Within optB88-vdW//rev-vdW-DF2, the reaction Ir(EtCp)(chd)* → Ir(EtCp)* + chd* on Ir(100) (chd: 1,3-cyclohexadiene) (remark: the same calculation in rev-vdW-DF2 missed its lab check; an adsorbed state has a lower form, perhaps behind a barrier; a much lower path may exist; DFT didn't follow the whole path) is found to have a transition-state energy relative to the adsorbed reactant of 2.63 eV. The C_O–C_O complex in HfZrO₄ (Pc, monoclinic) (polar orthorhombic phase, Hf and Zr in alternate (001) planes, charge +4, at a 4-fold site of O, C1 symmetry, atom: one of the defect's two C, with 1 C, 2 Zr, 2 Hf and 4 O as neighbours) was studied in r²SCAN (remark: the structure may be metastable in r2SCAN), where its on-site IFC along the stiffest principal axis (rest of the lattice fixed) equals 53.2 eV/Å², its self-force constant along the middle principal axis with the rest of the lattice frozen equals 25.1 eV/Å² and its on-site force constant along the softest direction (all other atoms fixed) equals 9.70 eV/Å². An ordered monolayer of the amine C8H19N (R-NH2 → RNH2*, R = octyl) on bare tetragonal SrTiO3(001), TiO2-ended was studied in rev-vdW-DF2 (remark: not checked against measurements; a small difference, which magnifies errors), where its energy change per molecule added on taking the packing density from 3.30 to 4.95 per nm² (negative if energy is released) equals -1.4 eV. Within r2SCAN+rVV10, the etch step (*Ge)2Ge(OH)2 + HF(g) → (*Ge)GeF(OH)2 + *GeH (HF breaking the Ge-Ge back bond; once the site has reacted with 1 H2O) on Ge(111) surface with each topmost Ge atom bonded to one H atom (periodic slab with a lateral area of 1.25 nm²) is found to have a newly formed Ge–F bond distance in the product state of 1.78 angstrom and a newly formed Ge–H bond distance in the product state of 1.53 angstrom. Within r2SCAN+rVV10//rev-vdW-DF2, the reaction Zr(CH3CH(CH2)CH3)Cl3* + H* → ZrCl3* + CH3CH(CH3)CH3* on Al-terminated D023-ZrAl3(110) (remark: the same calculation in rev-vdW-DF2 missed its lab check) is found to have a transition-state energy relative to the separately adsorbed reactants of 0.80 eV. Ti_Bi in rhombohedral Bi₂Te₃ (R-3m, rhombohedral) was studied in DD-RSH-CAM (remark: spin-orbit coupling matters here, and is left out; less sure for a partly filled d or f shell; a charge may not be stable; this method missed its lab check), where its acceptor ionization energy (0/−1) equals 0.65 eV and its (0/−1) charge transition level below the CBM equals 0.04 eV. Within r2SCAN on r2SCAN+rVV10 geometries, a surface O atom (bonded to 3 Al, and to Si of the adsorbate; level with the adsorbate-free surface's top heavy atom; one of 3 alike) beside reacted SiCl2 (split into Si (on O) and 2 × Cl (on Al)) on bare alpha-Al₂O₃ (0001) (at a coverage of 0.73/nm²) (remark: other products may be lower) is found to have a Bader effective charge of oxygen in the ground state of -1.69 e, a net Bader charge of the core-ionized oxygen atom, core-hole charge included of -1.00 e and an initial-state O 1s CLS range over like atoms (max − min) of 0.21 eV. An O atom (bonded to 4 In; 3.32 Å from the defect) at interstitial H (charge -1; as a hydroxyl; nearest metals In at 2.5 Å, In at 2.6 Å, In at 2.8 Å, In at 2.8 Å and In at 3.0 Å) in In₂O₃ (amorphous) was studied in LAK on r2SCAN geometries (remark: such values missed their lab check; a learned potential made the glass; it may ionize in a larger cell; metals trap two of the electrons, and in HSE06 such forms are almost never as stable as charge +1; includes a lasting rearrangement of the glass), where its ¹⁷O C_Q equals -1.75 MHz. Ag_Ti in rhombohedral Pb₂ZrTiO₆ (R3m, rhombohedral) was studied in HSE06, where its shortest Ag–O bond length, q = -3 equals 2.09 angstrom and its Ag dopant offset from the lattice site at q = -3 equals 0.70 angstrom. Within LAK on r2SCAN geometries, an O atom (bonded to 3 In and 1 Zn; 2.75 Å from the defect) at an O vacancy holding one H (charge -1; as H on metal; the missing O was bonded to 1 In, 1 Ga and 2 Zn; nearest metals Zn at 1.8 Å, Zn at 1.9 Å, Ga at 2.1 Å, In at 2.4 Å and In at 3.4 Å) in amorphous In-Ga-Zn oxide (In:Ga:Zn = 2:3:1) (remark: such values missed their lab check; a learned potential made the glass; metals trap two of the electrons, and in HSE06 such forms are almost never as stable as charge +1) is found to have a ¹⁷O C_Q of -1.21 MHz. N2O adsorbed on Ru(0001) precovered with 3.1 Me-amd per nm² (1.59 nm² cell, Me-amd: N,N'-dimethylacetamidinate) was studied in rev-vdW-DF2 (remark: a rough estimate, and no saddle), where its E_pen through the adlayer (relative to the gas phase) equals 0.39 eV. Irᵢ in alpha-quartz SiO₂ (P3₂21, trigonal) (charge +3, atom: O with 2 Si at 1.71 to 1.72 Å and 1 Ir at 2.14 Å, 2.1 Å from the defect) was studied in HSE06 ΔSCF on r2SCAN geometries (remark: such values missed their lab check), where its ΔBE(O 1s) vs. defect-free bulk equals 3.89 eV. the first-order saddle point on the gas-phase protolysis pathway from SiF(NH₂)₃ + NH₃ to Si(NH₂)₄ + HF (singlet reaction channel) was studied in ωB97X-D3(BJ), where its H-F distance (forming bond) equals 1.37 angstrom and its Mayer bond order (MBO) of the H–F bond being formed equals 0.28. The recoil ejection of P from the surface of bare (110)-oriented GaP surface (T = 0 K, cell area A = 1.25 nm², E_recoil = 11.29 eV, outward and ⊥ surface, P bound to 4 substrate Ga atoms, height −2.13 Å relative to the topmost atom, single trajectory) was studied in r2SCAN molecular dynamics, where its height of the P atom above its initial position at 65.72 fs equals 3.57 angstrom, its height of the P atom above its initial position at 77.92 fs equals 4.01 angstrom, its height of the P atom above its initial position at 96.17 fs equals 4.54 angstrom, its height of the P atom above its initial position at 115.81 fs equals 5.03 angstrom and its height of the P atom above its initial position at 135.89 fs equals 5.50 angstrom. Within HSE06 on r2SCAN geometries, substitutional P on the C site at the C-core 30° Shockley partial in cubic SiC (F-43m, cubic) (Burgers vector 1/6⟨112⟩, line along ⟨110⟩, glide plane (111), core structure: glide set, with its core atoms paired along the line, one defect per 12.3 Å of line) (remark: the same calculation in r2SCAN missed its lab check in Si) is found to have a defect–dislocation interaction energy at defect charge q = +1, with attraction counted as positive of 1.24 eV. Within ωB97M-V/C-PCM//B3LYP-D4, the aqueous cleavage of the Si-O bond of Si(OH)3-OGe(OH)3 (a cluster model of SiGe's oxide) by H3PO4 with H3O⁺ (3 further explicit waters, etchant at 1 mol/L, its parts already together, associative path) (remark: this method missed its lab check) is found to have an effective activation Gibbs energy at 25 °C (maximum rise above the lowest preceding minimum, reactants included) of 70.4 kJ mol⁻¹ and a log10 of the pseudo-first-order Eyring rate constant per bond in s⁻¹ at 25 °C and 1 mol/L preassociated etchant of 0.5.